Computed values

| Crystal | System | Functional | Remark | Segregation energy relative to the film centre, negative if favourable [eV per Nd] |
|---|---|---|---|---|
| a free-standing (101) film of 6 cation layers cut from tetragonal (P42/nmc) ZrO2 | indexed on a 3.6 × 3.6 × 5.2 Å cell, bare, doped with 2 Nd for Zr and 1 O vacancy per 45 Å² cell, dopants in the outermost cation layer | PBEsol on r2SCAN+rVV10 geometries | the same calculation in r2SCAN+rVV10 missed its lab check; the doped film is only metastable with the dopants in the middle; includes a rearrangement of a face with the dopants in the middle | -0.763 |